DFT results

At the HSE06 on r2SCAN geometries level, interstitial Rh in amorphous GeSe (charge -1, Fermi level at the gap centre, ⟨lowest-energy site⟩ averaged over the simulation cells) (remark: not checked against measurements; a learned potential made the glass; charge or spin leaves the guest in some cells) shows a solution energy relative to an isolated Rh atom of -5.43 eV.

According to r2SCAN on r2SCAN+rVV10 geometries, one triplet O2 molecule in Y$_{2}$Si$_{2}$O$_{7}$ in non-crystalline form (deepest energy well in a single cell, centered 2.42 Å from the closest atom of the undisturbed matrix, with a closest O–O contact of 2.53 Å) (remark: not checked against measurements; a learned potential made the glass; the search can miss sites where the gas takes an electron or reacts) has a solution energy E$_{sol}$ (gas-phase reference, negative = bound) of 0.52 eV.